rev-vdW-DF2 gives the band of the O-H stretch of weakly hydrogen-bonded OH bonded to Si (the highest in wavenumber of 3 such; 2 modes per cell) at the reacting site after the step Zr-O-H* + HfCl4 → Zr-O-HfCl3* + HCl (earlier: ZrCl4 binds at O-H and loses Cl as HCl, then H2O replaces the grafted group's Cl with OH, releasing HCl (three times)) on (101) surface of α-cristobalite SiO$_2$ with 4.9 Q³ silanols/nm² (1.6 nm² cell) (remark: the product may have lower forms) an average bond length for the stretching mode of 0.977 Å.